Task: estimate the GGA-PBEsol result for HfZrRu2Bi2 [P-4m2].
Answer: lowest optical phonon at the zone centre (negative if imaginary) 70.14 cm⁻¹

Q: What does GGA-PBEsol give for Nb2Ag [P4/nmm]?
A: The lowest optical phonon at the zone centre (negative if imaginary) is 74.33 cm⁻¹, the resistivity from phonons at 300 K (in the basal plane) is 30.99 μΩ cm, the resistivity from phonons at 300 K (along c) is 27.72 μΩ cm, the electron-phonon coupling constant λ is 0.628 and the electrons' mean free path at 300 K is 4.849 nm.